r²SCAN shifted to the HSE06 gap gives GdHoCu2O4 (gadolinium holmium copper oxide) [P-3m1] a refractive index in the long-wavelength limit of 2.08, an electronic part of the relative permittivity (εel) of 4.33, a real refractive index (589 nm) of 2.17, a zero-frequency electronic birefringence Δn(0) of 0.141, a birefringence at 589 nm of 0.181 and an Abbe's number of 16.

r²SCAN+rVV10 shifted to the HSE06 gap predicts that Ca4BiSbS [Cmcm] has a refractive index in the long-wavelength limit of 2.96, an electronic part of the relative permittivity (εel) of 8.79, a real refractive index (589 nm) of 3.88, a zero-frequency electronic birefringence Δn(0) of 0.170, a birefringence at 589 nm of 0.557 and a direct-transition absorption onset at α = 1 × 10⁴ cm⁻¹ of 1.75 eV.